DFT results

formula; space group; system; functional; remark; result
diamond-cubic Ge; Fd-3m; As on Ge's site next to Ga on Ge's site, at the measured lattice, charge 0, atom: Ge with 3 Ge at 2.45 to 2.46 Å and 1 As at 2.48 Å, 2.5 Å from the defect; HSE06 ΔSCF on r²SCAN geometries; "such values missed their lab check; one k-point can split like atoms by about 0.3 eV"; ΔBE(Ge 2p) vs. defect-free bulk 0.32 eV
P–O bond cleavage in PO(OH)₂-OPO(OH)₂ (a cluster model of phosphosilicate glass) by HF in aqueous solution; -; 3 extra explicit H2O, [etchant] = 1 M, associative pathway; r²SCAN-D4/SMD//B3LYP-D4; this method missed its lab check; "Gibbs free energy barrier at 25 °C (largest rise from the reactants or any preceding minimum) 84.4 kJ/mol; log10(k_Eyring/s⁻¹) per bond at 25 °C with 1 mol/L etchant -2.0"
S substituting for Mo at the coincidence interface of tetragonal MoSi2(110) with bcc Ta(110); -; replacing molybdenum 0.4 Å away from the interface, one solute atom every 1.06 nm², tantalum strained 1.4% and -3.1% to fit a 3:7 ratio of surface cells at 24.7° rotation; r2SCAN; "not checked against measurements; an idealized interface, with no sites tried inside the Ta; the solute relaxes over 1 Å off that site"; segregation energy relative to a substitutional site in bulk MoSi₂ (negative = favorable segregation) -2.84 eV
uncovered (0001) face of ruthenium; -; "surface Ru atom (bonded to 9 Ru, and to N of the adsorbate; 0.1 Å above the adsorbate-free surface's top heavy atom; one of 3 alike) beside intact adsorbed SiH(NMe2)3, adsorption density 0.99 nm⁻²"; PBEsol ΔSCF on r²SCAN+rVV10 geometries; "its lab check passed, but had no case like this; at best metastable, as a reacted form is lower"; "binding energy of the Ru 3d5/2 photoemission line (zero at the Fermi level, calibrated using one measured line) 279.85 eV; binding energy offset of the ruthenium 3d5/2 photoemission peak from the substrate's own peak -0.15 eV"
an isolated pair of neutral Y and Te atoms; -; lowest electronic state found, relative to the separate atoms; scalar-relativistic ωB97M-V; not checked against measurements; "interaction energy at a separation of 0.35 Å 8065.8 eV; interaction energy at a separation of 0.4 Å 5541.0 eV; interaction energy at a separation of 0.45 Å 3950.5 eV; interaction energy at a separation of 0.5 Å 2924.5 eV; interaction energy at a separation of 0.6 Å 1700.0 eV; interaction energy at a separation of 0.7 Å 1011.0 eV"
HfO₂ in the polar orthorhombic Pca2_1 structure with Ce replacing 6.25% of the cations, the dopants filling adjacent (001) cation planes of the polar phase in turn; -; unclamped Hf₃₀Ce₂O₆₄ supercell, homogeneous polarization inversion that interconverts the polar and nonpolar layers; PBEsol; not checked against measurements; "end-point energy difference of the switching path (final minus initial) at fixed dopant arrangement -0.8 meV per formula unit; switched charge density along c divided by two (Ps) 51.7 μC/cm2"
As₂Se₃; C2/m, monoclinic; point defect Ti_As, Wyckoff position 4i, 6-fold coordinated by Se, average bond length 2.68 Å; r²SCAN+rVV10; this charge state isn't settled; "nearest-neighbor Ti-Se distance (charge state +1) 2.47 Å; off-center displacement of Ti (charge state +1) 0.06 Å; nearest-neighbor Ti-Se distance (charge state -1) 2.43 Å; off-center displacement of Ti (charge state -1) 0.17 Å"
wurtzite ZnO; P6₃mc, hexagonal; (V_Zn + Li_Zn) complex, minimum-energy configuration at every charge state; r2SCAN; "the pair may not be bound; not checked against measurements"; "algebraically smallest eigenvalue of Pij, the elastic dipole tensor, in the -3 charge state with EF at the valence-band edge (positive if the crystal expands) -2.4 eV; median eigenvalue of Pij for q = -3 and EF = Ev (positive = lattice expansion) -1.1 eV; most positive principal value of the elastic dipole tensor for charge state -3, Fermi level pinned at the VBM (positive for an expansive defect) -0.9 eV"
Ru on Si's site in a stack of amorphous SiO2 between Ru(0001) electrodes with 1.1 more O per nm²; -; 2.1 Å from the electrode's outer plane at interface 1, at a site bonded to 4 O, 10.5×10¹³ per cm²; HSE06; "one site in one model; includes another atom's leaving its site; a lower electronic state wasn't used; includes a false magnetism of the electrode"; "Bader electron transfer from the defect to the electrode -0.89; qB(Ru), the net Bader charge 0.91 e"
aqueous SiH₂(OH)-Ge(GeH₃)₃ + OH⁻ reaction (Si–Ge cleavage, SiGe cluster model); -; 3 extra explicit H2O, [etchant] = 1 M, direct, adduct-free alternative to the lowest pathway found; LC-ωPBE-D3(BJ)/SMD//B3LYP-D4; "this method missed its lab check; ωB97M-V's barriers for Ge and SiGe are far above those from measured etch rates"; Gibbs free energy barrier at 25 °C (largest rise from the reactants or any preceding minimum) 66.0 kJ/mol
monoclinic HfO₂; -; point defect F_O, 3-fold Hf-coordinated O site, mean distance 2.08 Å, total magnetic moment 1 μB for q = 0 and 0 μB for q = -1; HISS; -; "ΔQ (0/-1) 2.44 amu^½ Å; largest single-atom relaxation between charge states 0 and -1 0.13 Å"
α-cristobalite SiO₂(101) terminated by 4.9 non-geminal single silanol groups per nm²; -; reaction O-H* + SiMe3(OEt) → O-SiMe2(OEt)* + CH4 (first ligand exchange), 1.63 nm² simulation cell; ωB97M-V//r²SCAN+rVV10 with a CCSD(T) cluster correction; r2SCAN+rVV10 missed its lab check on barriers; "Ea from the adsorbed state 2.16 eV; transition state energy with respect to the isolated reactants 1.29 eV; Ea,rev (from adsorbed products) 3.50 eV; energetic span of the reaction path, desorption included (largest rise from any state to a later one) 2.16 eV"
amorphous indium-zinc oxide (1:3 In:Zn); -; O atom (neighbours Zn at 1.94 Å (which has 4 O), Zn at 2.00 Å (4 O), In at 2.12 Å (6 O), In at 2.15 Å (6 O)), pristine structure from quench run 4; HSE06 ΔSCF on r²SCAN geometries; "not checked against measurements; a learned potential made the glass"; O 1s core-level shift (CLS) from the mean O binding energy in the pristine film 0.20 eV
gaseous GaF2⁻; -; singlet, anion of: gallium difluoride; ωB97X-D3(BJ); -; "harmonic vibrational frequency of mode 1 of 3 (ascending order) 209 cm^-1; harmonic vibrational frequency of mode 2 of 3 (ascending order) 472 cm^-1; harmonic vibrational frequency of mode 3 of 3 (ascending order) 495 cm^-1"
diamond (C); -; (Hᵢ + Be_C) complex, charge -1, Cs symmetry, atom: the defect's H, with 1 C and 1 Be as neighbours; r2SCAN; -; bond angle θ(C-H-Be) 106 degrees
single gas-phase pair of neutral C and As atoms; -; lowest state found, E(AB) − E(A) − E(B); scalar-relativistic ωB97M-V; not checked against measurements; "interaction energy at a separation of 0.4 Å 814.4 eV; interaction energy at a separation of 0.45 Å 578.4 eV; interaction energy at a separation of 0.5 Å 419.2 eV; interaction energy at a separation of 0.6 Å 234.2 eV; interaction energy at a separation of 0.7 Å 139.8 eV; interaction energy at a separation of 0.8 Å 86.32 eV"
gas-phase dissociative electron attachment e⁻ + PhNHMe → C7H8N⁻ (SMILES C[N]c1ccccc1) + H; -; parent molecule: N-methylaniline; r²SCAN-D4//ωB97X-D3(BJ); not checked against measurements; 0 K thermochemical limit for the reaction 2.10 eV
amorphous In-Ga-Zn oxide (In:Ga:Zn = 3:1:2); -; "O atom (bonded to 3 In and 1 Zn; 3.20 Å from the defect) at interstitial H (charge -1; as a hydroxyl; nearest metals In at 2.6 Å, In at 2.7 Å, In at 3.0 Å, In at 3.0 Å and In at 3.1 Å)"; r2SCAN; "such values missed their lab check; a learned potential made the glass; the structure isn't a minimum in HSE06; it may ionize in a larger cell; metals trap two of the electrons, and in HSE06 such forms are almost never as stable as charge +1; includes a lasting rearrangement of the glass"; "¹⁷O NMR quadrupolar coupling parameter C_Q 2.37 MHz; EFG asymmetry parameter η 0.40"
the gas-phase dissociation SnCl4(NH3) → SnCl4 + NH3; -; -; ωB97M-V//ωB97X-D3(BJ); not checked against measurements; bond cleavage energy at 0 K 0.61 eV
L12 ZrRh₃; -; -; HSE06; not checked against measurements; "specific Sharvin conductance, (001) plane 0.881 ×10¹⁵ S/m²; specific Sharvin conductance, (110) plane 0.928 ×10¹⁵ S/m²; specific Sharvin conductance, (111) plane 0.968 ×10¹⁵ S/m²; orientation-averaged ballistic conductance per unit area 0.935 ×10¹⁵ S/m²"
GaN(0001), with H on three in four of the top Ga atoms; -; "surface Ga atom (bonded to 3 N; 0.5 Å below the surface's top heavy atom; one of 3 alike)"; PBEsol ΔSCF on r²SCAN+rVV10 geometries; "its lab check passed, but had no case like this; the slab has an unscreened polarization field; the slab's own field lowers the top's lines by roughly 0.2 eV against the substrate's"; binding energy offset of the gallium 2p3/2 photoemission peak from the substrate's own peak 0.64 eV
first transition state in the aqueous cleavage of the Si-N bond of Si(NH2)3-N(SiH3)2 (a cluster model of silicon nitride) by water (helped by H2PO4⁻); -; "3 further explicit waters, etchant at 1 mol/L, associative path; at this point: Si-O forms"; B3LYP-D4/C-PCM; -; "silicon–nitrogen separation along the bond to the leaving group 1.716 Å; abs(ν_imag) 63 cm^-1; interatomic distance r(Si-O) for the developing bond 3.040 Å; attack angle relative to the bond to the leaving group 83 degrees"
aqueous oxidation of the Si-Si bond of SiH-Si at a corner of a ten-atom cage cut from silicon and capped with H, as on a (111) face (a cluster model of silicon) by HO2⁻; -; 1 M etchant, +3 explicit H2O, multi-step oxidation; ωB97M-V/C-PCM//B3LYP-D4; this method missed its lab check; "G(reactant complex) − G(separated reactants) at 25 °C 25.4 kJ/mol; relative Gibbs energy of TS1 (Si-O formation, 25 °C, separated reactants taken as zero) 32.8 kJ/mol; ΔG of the pre-cleavage intermediate measured from the separated reactants at 25 °C 6.5 kJ/mol; ΔG‡ of TS2 measured from the separated reactants at 25 °C (Si–O formation with Si–Si and O–O scission) 40.8 kJ/mol; G_rel of the product complex (25 °C, reference: infinitely separated reactants) -463.8 kJ/mol"
one S atom on free-standing pristine monolayer h-BN; -; -; r²SCAN+rVV10; "bonds of the sheet break open; the atom probably desorbs more easily than it passes"; zero-point correction to the barrier to pass through the sheet from where it lands 0.02 eV